Calculated properties

crystal	symmetry	theory	remark	result
InGaMo2O8	P-3m1	r2SCAN+U	-	average net Bader charge per In atom 0.94 e; average net Bader charge per Ga atom 2.13 e; average net Bader charge per Mo atom 2.78 e; average net Bader charge per O atom -1.08 e
K$_2$SiH$_5$F	I4mm	r2SCAN with spin–orbit coupling	-	spin splitting ΔE$_{VB}$ 0.00 meV; conduction band spin-splitting energy 0.00 meV
Ti$_2$ZrAg$_2$S$_6$	P$\bar{3}$1m	r2SCAN	-	volume per atom 19.6 Å³ per atom
RhPmTeO$_6$	P$\bar{3}$1c	r2SCAN	-	splitting of the top two valence bands 0.00 eV
Ir$_6$RuNi	P4/mmm	r2SCAN	-	average Bader volume per Ni atom 9.6 Å3; average Bader volume per Ru atom 12.2 Å3; average Bader volume per Ir atom 14.7 Å3
C$_6$H$_{18}$O$_8$P$_2$Zn	C2/c	r2SCAN+rVV10	-	electron effective mass along the b axis 0.93 mₑ; electron effective mass m$_e$* at 3° from c 0.95 mₑ; m$_e$* at 3° from the (100) plane normal 7.5 mₑ
Bi$_3$AgO$_6$	P2/m	r2SCAN	-	electron band mass 1.80 mₑ
ZnMg$_2$Sr$_3$	P4/mmm	r2SCAN	-	mean imaginary part of the interband dielectric function from 800 to 2500 nm 21
ScMgRbBr$_6$	P$\bar{3}$1c	r2SCAN+rVV10	-	basal-plane hole effective mass 2.6 mₑ; hole eff. mass (c direction) 22 mₑ
Nb$_4$CuLi$_3$O$_{12}$	P1	r2SCAN	-	electron band mass 2.30 mₑ
LaBS$_3$	P2$_1$/m	r2SCAN shifted to the HSE06 gap	-	refractive index (589 nm, 43° from c) 2.31; refractive index at 589 nm in a direction 24° from the a axis 2.67; refractive index n along [010] at λ = 589 nm 2.73
In$_5$Pd$_6$Mg	Cmmm	r2SCAN	-	modulus of rigidity (G) 37.3 GPa; Young's modulus of elasticity 102 GPa; Poisson's ratio 0.37; density 9.97 g/cc; bulk modulus of elasticity 129 GPa; elastic anisotropy (universal index) 2.3
In$_4$P$_6$N$_{12}$S	Cm	r2SCAN shifted to the HSE06 gap	-	refractive index at 589 nm in a direction 15° from the a axis 2.25; refractive index n along [010] at λ = 589 nm 2.40; refractive index (589 nm, 51° from c) 2.53
Sn$_6$Cu$_4$Zr$_3$	I4/mmm	r2SCAN	-	number of 4d electrons per zirconium atom in filled states 3.3; centre of gravity of the occupied Zr 4d states with respect to the Fermi energy -2.09 eV; number of 3d electrons per copper atom in filled states 9.7; centre of gravity of the occupied Cu 3d states with respect to the Fermi energy -3.54 eV; number of 5s electrons per tin atom in filled states 1.4; centre of gravity of the occupied Sn 5s states with respect to the Fermi energy -8.11 eV
PdAs$_2$F$_{12}$	P$\bar{1}$	r2SCAN+rVV10	-	density of states effective mass of holes 15 mₑ; valence band effective density of states N$_v$ at 300 K 1.5e+21 cm⁻³; VB1–VB2 splitting in the spin channel of the VBM 0.00 eV
CsInH	R-3m	r2SCAN+rVV10	-	reflectivity (450 nm) 37 %; reflectivity (550 nm) 36 %; reflectivity (633 nm) 32 %; reflectivity (650 nm) 33 %
C13H9BrN2	P-1	r2SCAN+rVV10	-	bandgap pressure coefficient α$_P$ -165 meV/GPa; theoretical volumetric deformation potential of the energy gap 1.86 eV; theoretical dE_g^dir/d ln V 1.86 eV; bulk modulus of elasticity 11.3 GPa
PtSmSi	I4$_1$md	r2SCAN	-	volume-normalized absorption cross section of a small nanosphere in water (400–700 nm) 26 μm²/μm³; volume-normalized absorption cross section of a small nanosphere in water (700–1350 nm) 6.5 μm²/μm³
CaAl2SiO6	C2/c	r2SCAN	-	Si–O nearest-neighbor distance 1.61 angstrom; Al–O nearest-neighbor distance 1.74 angstrom; Ca–O nearest-neighbor distance 2.30 angstrom
SnFe$_8$Zr$_3$	R3m	r2SCAN	metallic, and in good metals electrons carry most of the heat	Pugh's ratio B/G 1.84; longitudinal wave speed c$_L$ 5.66 km/s; shear wave velocity 3.18 km/s; average sound velocity 3.53 km/s; Debye temperature T$_D$ 429 K; minimum lattice thermal conductivity κ$_{min}$ 1.1 W/m·K
Zr2Cr4Si5	Ibam	r2SCAN	-	average Bader volume per Zr atom 13.2 Å3; average Bader volume per Cr atom 11.3 Å3; average Bader volume per Si atom 16.6 Å3
PdY$_4$Te	Pnma	r2SCAN	-	DOS(E$_F$) 0.60 per eV per atom
Al$_2$O$_3$ (aluminium oxide)	Pbcn	r2SCAN	-	number of 3p electrons per aluminum atom in filled states 0.7; VBM-referenced center of mass of the occupied Al 3p partial DOS -3.80 eV; number of 2p electrons per oxygen atom in filled states 5.2; VBM-referenced center of mass of the occupied O 2p partial DOS -2.60 eV
Ta3Fe7NiPt	P3m1	r2SCAN	-	tantalum 5d density of states at the Fermi energy per eV per tantalum atom 1.13; iron 3d density of states at the Fermi energy per eV per iron atom 0.82; nickel 3d density of states at the Fermi energy per eV per nickel atom 1.10; platinum 5d density of states at the Fermi energy per eV per platinum atom 0.54
BiAuK$_4$	C2/c	r2SCAN	-	E$_{form}$ -0.42 eV/atom
PuNp$_2$O$_6$	Immm	HSE06	-	theoretical direct gap E$_g$^dir 2.31 eV
Ti$_2$Ca$_2$SrO$_7$	P4$_2$/mnm	HSE06	-	theoretical direct gap E$_g$^dir 3.57 eV; bandgap calculated with spin–orbit coupling (SOC) 3.57 eV
PuLiI$_3$	P2$_1$/m	r2SCAN+rVV10 shifted to the HSE06 gap	-	long-wavelength refractive index 3.16; ε$_{inf}$ 9.97; refractive index at a wavelength of 589 nm 1.99; Δn (long-wavelength limit) 1.971; Δn(589 nm) 0.314; direct absorption edge (α = 1 μm⁻¹) 0.47 eV
FeNiGaAl	Pmmm	r2SCAN	-	CIELAB lightness L* 78; CIE a* 4; colour coordinate b* 8; CIELAB chroma C* 9
CrInSe$_2$	R3m	r2SCAN with spin–orbit coupling	-	magnetic anisotropy constant K 0.17 MJ/m³; magnetocrystalline anisotropy energy 0.097 meV per magnetic atom; magnetocrystalline anisotropy field μ₀H_A 1.1 T; magnetic hardness parameter √(K/(μ₀M_s²)) 1.19; upper limit of the energy product 30 kJ/m³; spin magnetization μ₀M 0.39 T
GdP5	P21/m	r2SCAN	-	VB1–VB2 splitting in the spin channel of the VBM 0.18 eV
Pt5AlSi	P4/mmm	r2SCAN	-	ε$_2$ at 0.5 eV excluding the intraband (Drude) term 31; ε$_2$ at 0.75 eV excluding the intraband (Drude) term 25; ε$_2$ at 1 eV excluding the intraband (Drude) term 21; ε$_2$ at 1.25 eV excluding the intraband (Drude) term 25; ε$_2$ at 1.5 eV excluding the intraband (Drude) term 40; ε$_2$ at 2 eV excluding the intraband (Drude) term 28